Calculated properties

1. amorphous In-Zn-O with In:Zn = 1:1, Zn atom (bonded to 4 O; 3.45 Å from the defect) at an O vacancy holding one H (charge +1; as H on metal; the missing O was bonded to 1 In and 2 Zn; nearest metals Zn at 1.7 Å, Zn at 1.9 Å, In at 2.2 Å, Zn at 3.3 Å and Zn at 3.5 Å): HSE06 on r²SCAN geometries (remark: such values missed their lab check; a learned potential made the glass) quadrupole coupling C_Q of ⁶⁷Zn 26.3 MHz